First-principles data

[r2SCAN for the defects, against the other code's G0W0 band edges] corundum-type Mg₄O₉Ta₂ [P3̄c1]: p-type doping limit above G0W0's valence-band top = 2.31 eV, n-type doping limit below G0W0's conduction-band bottom = 0.83 eV
[r2SCAN for the defects, against the other code's G0W0 band edges] CaIn₂O₄ [Fd3̄m]: p-type doping limit above G0W0's valence-band top = 2.52 eV, n-type doping limit below G0W0's conduction-band bottom = -0.41 eV
[r2SCAN for the defects, against the other code's G0W0 band edges] γ-In2Se3 [P61]: p-type doping limit above G0W0's valence-band top = 1.17 eV, n-type doping limit below G0W0's conduction-band bottom = -0.59 eV
[r2SCAN for the defects, against the other code's G0W0 band edges] BaCa₂In₆O₁₂ [P6̄]: p-type doping limit above G0W0's valence-band top = 1.67 eV, n-type doping limit below G0W0's conduction-band bottom = 1.33 eV